Compound & Functional & O adsorption energy at 1/4 ML [eV] & O adsorption energy from 1/4 to 1/2 ML [eV] & O adsorption energy from 1/2 to 1 ML [eV] & Change in work function at 1/4 ML [eV] \\
\hline
atomic oxygen on the Cu(111) surface & r2SCAN (VASP, four layers) & -1.71 & -0.33 & 1.11 & 0.91 \\